First-principles data

Compound, Space group, System, Theory, Remark, Result
AgCo2NiF8, Cmmm, -, r2SCAN, not the ground state, volume 12.2 Å³ per atom
NiAuBi3, P21/m, -, HSE06, -, calculated band gap 0.00 eV
MgCoZn11, P-1, "neutral Zn vacancy (next to 1 Co, 2 Mg and 9 Zn), 26-atom cell", r2SCAN, -, mean outward shift of the defect site's first shell of neighbours -0.076 Å; largest shift of a host atom 0.515 Å
Sr2CuGaO3S, P4/nmm, "(100) face, 7.7-Å-thick slab", HSE06, -, electron affinity 2.69 eV
YNiAl4Ge2, R-3m, "(11-20) surface, 10.2 Å film", r2SCAN, -, mean distance to the nearest neighbour 2.484 Å; distance between the film's outermost nuclei 8.559 Å; shortest distance between two atoms 2.335 Å
L12 TiPd3, Pm-3m, "Ni on the Ti site (Ni(Ti)), on 1 of 8 sublattice sites", PBEsol, doubtful, density of states within about 0.4 eV of the Fermi level 0.560 states/eV per atom
Mg2IrZn2, C2/c, "Au on the Zn site (Au(Zn)), on 1 of 12 sublattice sites", LDA (VWN), -, density of states within about 0.4 eV of the Fermi level 0.342 states/eV per atom
Hf3Zr5N8, P-1, "S on the N site (S(N)) (site 2 of 4), on 1 of 16 sublattice sites", r2SCAN, -, lattice constant a 3.255 Å; lattice constant b 5.662 Å; lattice constant c 10.80 Å; mean distance from the doped site to its 6 nearest neighbours 2.494 Å; change in volume per atom 3.060 %
GaAl3B2P6, C2, -, TPSSh, -, calculated widest gap near the Fermi level 1.519 eV; calculated gap between filled and empty levels 1.519 eV
Mg3Y3Pt2Al, P31m, "neutral Pt vacancy, 54-atom cell, from the pure elements", PET-OMAD-S (machine-learned potential), -, formation energy 2.96 eV
TaW, Fd-3m, "(311) surface, 5.8 Å film", HISS, -, density of states within about 0.2 eV of the Fermi level 0.687 states/eV per atom
CaLa2Ir, R3m, "Sr on the La site (Sr(La)) (site 1 of 2), on 1 of 14 sublattice sites", vdW-DF3-opt1, -, density of states within about 0.4 eV of the Fermi level 0.999 states/eV per atom
TiIrZn2, P21/m, -, PET-MAD-S 1.6 (machine-learned potential), -, shear modulus (Hill average) 59.23 GPa; Young's modulus (Hill average) 155.5 GPa; Poisson's ratio (Hill average) 0.312; longitudinal speed of sound in a polycrystal 4.512 km/s; transverse speed of sound in a polycrystal 2.357 km/s; elastic Debye temperature 322.4 K
Cd5HgSe5Te, Cm, "Ag on the Cd site (Ag(Cd)) (site 5 of 5), on 1 of 15 sublattice sites", r2SCAN, -, lattice constant a 16.24 Å; lattice constant b 4.387 Å; lattice constant c 10.43 Å; mean distance from the doped site to its 4 nearest neighbours 2.647 Å; change in volume per atom -0.581 %
Sc2AuGa3, P3m1, "(11-20) face, 10.8-Å-thick slab", r2SCAN, -, work function 4.32 eV
In2GaAlP4, Amm2, "neutral In-site vacancy (V(In)), 32-atom host supercell", r2SCAN, -, mean outward shift of the defect site's first shell of neighbours -0.177 Å; largest shift of a host atom 0.238 Å
MgIn8Bi6, R-3, "Sb substituting for Bi, 1 in 12", BEEF-vdW, -, density of states within about 0.4 eV of the Fermi level 0.442 states/eV per atom
Y6Pd3In23Sn, P2/m, -, r²SCAN+SOC, -, density of states within about 0.4 eV of the Fermi level 0.353 states/eV per atom
LaIr2GaGe, P4/nmm, "(100) face, 10.5-Å-thick slab", r2SCAN, -, density of states within about 0.2 eV of the Fermi level 0.559 states/eV per atom
Zr2AgAl, P4/mmm, -, r2SCAN, -, lattice constant a 3.059 Å; lattice constant c 8.278 Å
Ba2Zn4Ga3Ge, C222, "neutral Ge on the Ga site (Ge(Ga)) (5-fold site), 30-atom host supercell", HSE03, -, density of states within about 0.4 eV of the Fermi level 0.365 states/eV per atom
HgAlSCl, P3m1, "(11-20) surface, 9.1 Å film", r²SCAN+D3(BJ)-ATM, -, surface energy 0.34 J/m²
NaLi2Lu3Rh3Sb3, Imm2, -, SCAN, doubtful: it includes the strain energy of another functional's geometry, energy of mixing from LiLuRhSb and NaLuRhSb in the F-43m structure 4.401 meV/atom
Pt5SiBi, P4/mmm, "neutral Pt on the Bi site (Pt(Bi)), 28-atom host supercell", r²SCAN+SOC, "doubtful: the average over energy may be far from the value at the Fermi level itself, and can even change the other way", density of states within about 0.4 eV of the Fermi level 0.465 states/eV per atom